Computed values

* O vacancy near the interface of nitrided SiO2 on Si(001), 0.2 Å into the amorphous SiO2 from interface 1, total charge 0, reaction: Si-Si + H2 → Si-H + H-Si: HISS (remark: one path at one site in one model; an end point may not be fully relaxed; the path dips below its start; not checked against measurements) ΔE_rxn -0.46 eV
* Si3≡C• dangling bond near the Al2O3/4H-SiC(0001) interface, 1.0 Å into the 4H-SiC from interface 2, the C face, (000-1), of 4H-SiC against Al2O3, total charge +1, reaction: among the atoms of C-H + H in a bond of the channel, a step that breaks C-Si, C-H and Si-H and forms C-H, C-Si and O-Al: DFT-r2SCAN (remark: one path at one site in one model; the same calculation in HSE06 missed its lab check) ΔE_rxn 0.47 eV
* a Si dangling bond (backed by three N) near the interface of Si3N4 on the polar faces of GaN, 5.1 Å into the amorphous Si3N4 from interface 2, the N face, (000-1), of GaN against Si3N4, total charge 0, reaction: among the atoms of Si-H + NH3, a step that breaks Si-H, Si-H and N-H and forms Si-H, Si-H and H-N: r2SCAN+rVV10 (remark: one path at one site in one model; not checked against measurements) ΔE_rxn 0.00 eV
* a regular Si-O bond near the interface of HfO2/SiO2 on Si(001), 1.7 Å into the amorphous SiO2 from interface 1, the upper (001) face of Si against SiO2, total charge 0, reaction: among the atoms of Si-O + H2, a step that breaks Hf-H and H-H and forms O-H and Si-H: r2SCAN+rVV10 (remark: one path at one site in one model; not checked against measurements) ΔE_rxn 2.02 eV
* threefold-coordinated Ge atom with one dangling bond and three Ge neighbours, near the interface between Al2O3 and Ge(001), 0.7 Å into the Ge from interface 1, the upper (001) face of Ge against Al2O3, total charge 0, reaction: among the atoms of Ge• + HF, a step that breaks Ge-Ge and O-H and forms Ge-H and Ge-O: r2SCAN+rVV10 (remark: one path at one site in one model; the end is hardly a minimum; not checked against measurements) ΔE_rxn 1.67 eV
* threefold-coordinated Ge atom with one dangling bond and three Ge neighbours, near the interface between HfO2 and Ge(001), 0.7 Å into the Ge from interface 2, the lower (001) face of Ge against HfO2, total charge 0, reaction: Ge• + H2 → Ge-H + H: RPBE (remark: one path at one site in one model; the released atom ends up bonded, not free; an end point may not be fully relaxed; the path dips below its end; not checked against measurements) ΔE_rxn 0.39 eV
* regular O site near the interface between amorphous InGa3Zn2O8 and amorphous Al2O3 on top of it, 1.2 Å into the amorphous Al2O3 from interface 1, total charge +1, reaction: O-H → H on another O, sought towards the channel's middle: HISS (remark: one path at one site in one model; the reactants have a lower arrangement; the products have a lower arrangement; not checked against measurements) ΔE_rxn -0.56 eV
* normal Ga-O bond near the interface of a-HfO2 on a-InGaZnO4, 1.4 Å into the amorphous InGaZnO4 from interface 1, total charge 0, reaction: among the atoms of Ga-O + H2, a step that breaks Ga-H, Ga-H and O-H and forms Ga-H, Ga-H and O-H: r2SCAN+rVV10 (remark: one path at one site in one model; not checked against measurements) ΔE_rxn -0.41 eV
* a regular Al-O bond near the interface of amorphous Al2O3 on amorphous InGaZnO4, 0.1 Å into the amorphous InGaZnO4 from interface 1, total charge 0, reaction: Al-O + H2 → Al-H + H-O: RPBE (remark: one path at one site in one model; the bonds that change differ from those named; not checked against measurements) ΔE_rxn 1.51 eV
* an As dangling bond (backed by two Ga) near the interface of Al2O3 on As-terminated GaAs(001), 0.7 Å into the GaAs from interface 1, the upper As-terminated (001) face of GaAs against Al2O3, total charge +1, reaction: As-H + H in a bond of the channel → bare As + H2: DFT-HSE06 (remark: one path at one site in one model; the bonds that change differ from those named; an end point may not be fully relaxed; the path dips below its start; the reactants have a lower arrangement; not checked against measurements) ΔE_rxn -0.83 eV
* a Ga dangling bond (backed by three N) near the interface of SiO2 on the polar faces of GaN, 0.7 Å into the GaN from interface 1, the Ga face, (0001), of GaN against SiO2, total charge 0, reaction: Ga-H + H′2 → Ga-H′ + HH′: DFT-r2SCAN (remark: one path at one site in one model; an end point may not be fully relaxed; the path dips below its end; not checked against measurements) ΔE_rxn -0.44 eV
* C dangling bond back-bonded to three Si atoms near the interface of SiO2 on the polar (0001) and (000-1) faces of 4H-SiC, 0.8 Å into the 4H-SiC from interface 2, the C face, (000-1), of 4H-SiC against SiO2, total charge +1, reaction: C-H + H in a bond of the channel → bare C + H2: DFT-HSE06 (remark: one path at one site in one model; an end point may not be fully relaxed; the path dips below its start; this method missed its lab check) ΔE_rxn 1.69 eV